First-principles data

According to r²SCAN, amorphous Si37H34C29 at 2.131 g/cm³ (remark: a learned potential made the glass) has an ε_s of 7.78.